DFT results

| compound | symmetry | system | functional | calculated widest band gap in the vicinity of the Fermi level [eV] | calculated highest occupied to lowest unoccupied eigenvalue gap [eV] | measured |
|---|---|---|---|---|---|---|
| Pb3ZnSTe3 | Amm2 | Br on the S site (BrS), 1/4 substitution | HSE06 | 1.314 | 0.000 | - |
| arsenic selenide | C2/m | - | HSE06 | 1.136 | 1.136 | As2Se3 (amorphous): optical gap = 1.8 eV (bulk glass) |
| CdHg4As2I4 | P21 | neutral Hg on the Cd site (HgCd), 44 atoms/cell | LDA | 0.406 | 0.406 | - |
| Pb6SnSSe6 | Cm | neutral Pb-site vacancy (VPb) (site 3 of 6), 42 atoms/cell | r2SCAN | 0.568 | 0.000 | - |